First-principles data

DFT (r2SCAN) predicts that trigonal AlZrScB$_{2}$ (No. 156) has a density of 4.26 g/cm³, a cohesive energy of 5.83 eV/atom and a states at Fermi level of 0.712 per eV per atom. DFT (r2SCAN) gives tetragonal Be$_{2}$SiS$_{4}$ (No. 82) a formation energy of -0.97 eV/atom.